Simulation summary

- pre-reaction complex of the gas-phase ligand exchange WF6 + AlH(CH3)2 → WHF5 + Al(CH3)2F, spin singlet: PW6B95-D3(BJ)//ωB97X-D3(BJ) (remark: not checked against measurements) relative enthalpy ΔH at 298 K (isolated reactants taken as zero) -18.4 kJ mol⁻¹